When S-decorated O vacancy near the interface of amorphous Al$_2$O$_3$ on amorphous InGaZn$_4$O$_7$ (0.1 Å into the amorphous Al2O3 from interface 1) is calculated with TASK (remark: one site in one model; one charge is only metastable; the glass itself may hold the carrier; the defect moves or rebonds away from this site; its depth differs with its charge; the same calculation in HSE06 missed its lab check), the (+6/+4) charge transition level above the a-InGaZn$_4$O$_7$ VBM is 0.00 eV and the (+6/+2) charge transition level above the a-InGaZn$_4$O$_7$ VBM is -0.17 eV.